When a surface Ni atom (bonded to 4 Si, and to C and Co of the adsorbate; 0.1 Å above the adsorbate-free surface's top heavy atom) beside intact adsorbed CoCp(CO)2 on clean NiSi(010) slab (Miller indices referred to the Pnma cell with b shortest) (coverage 0.89 per nm²) is calculated with r²SCAN ΔSCF on r²SCAN+rVV10 geometries (remark: its lab check passed, but had no case like this; the thin slab distorts; the surface is metastable, as it has a lower form; partly dissociated, with a bond stretched by over 18%), the core-level Ni 2p3/2 binding-energy shift (relative to the substrate's own line) is -0.69 eV, the initial-state part of the Ni 2p3/2 shift (relative to the substrate's own line) is -0.71 eV and the final-state (screening) part of the Ni 2p3/2 shift (relative to the substrate's own line) is 0.02 eV. We ran r²SCAN ΔSCF on r²SCAN+rVV10 geometries on a surface Ni atom (bonded to H and 9 Ni, and to Si of the adsorbate; 0.1 Å above the adsorbate-free surface's top heavy atom; one of 3 alike) beside the adsorbed product of the step SiH4 → SiH3* + H* on adsorbate-free Ni (111) facet (coverage 1.20 per nm²) (remark: its lab check passed, but had no case like this; the product may have lower forms; about the mean of a spin-split line) and found that its core-level Ni 2p3/2 binding-energy shift (relative to the substrate's own line) is 0.43 eV, its initial-state part of the Ni 2p3/2 shift (relative to the substrate's own line) is 0.03 eV and its final-state (screening) part of the Ni 2p3/2 shift (relative to the substrate's own line) is 0.40 eV.